{"formula": "Zn2SSe", "sg": "R3m", "case": "(11-20) surface, 5.9 Å film", "xc": "DFT-PBE", "γ_surf [J/m2]": 0.38}
{"formula": "RuO2", "sg": "Pa-3", "case": "(110) surface, 3.4 Å film", "xc": "PET-OMAD-S (machine-learned potential)", "γ_surf [J/m2]": 1.65}